First-principles data

## zinc hexafluoroantimonate (ZnSb2F12) [P-1]
r2SCAN and r2SCAN+rVV10 results
static ε_r: 5.0

## rock-salt strontium oxide
r²SCAN results
static ε_r: 17.0
lab value: static permittivity 13.3 (273 K, at 2 MHz)

## SrYAgSe2S [Cmcm]
r²SCAN results
static ε_r: 16.5

## Sn2IF3 [C2221]
r²SCAN results
static ε_r: 26.7